Simulation summary

r2SCAN run on Pb₃CdS₄ (space group P4/mmm, tetragonal), P4mm order finished: cell parameter a = 4.168 Å, lattice parameter c = 11.63 Å, D_calc = 7.088 g/cc, mean NN distance = 2.792 Å
HSE06 run on BaAl₂Ga₂O₇ (space group P6₃/m, hexagonal), at 3 GPa finished: cell parameter a = 4.983 Å, lattice parameter c = 13.37 Å, D_calc = 5.112 g/cc, mean NN distance = 1.877 Å, minimum first-shell coordination distance d_min of Ba = 2.760 Å, distance from Ba to its farthest first-shell neighbor = 2.877 Å